Simulation summary

1. Ni3Ag3TeO8 [C2/m]: DFT (r2SCAN) ρ 6.95 g cm⁻³, signed distance to the hull of all other phases (positive above) 66 meV atom⁻¹, cohesion energy 3.99 eV per atom, D(EF) 0.05 per eV per atom
2. ScI3 [R-3]: r²SCAN+rVV10 V/N 37.9 Å³ per atom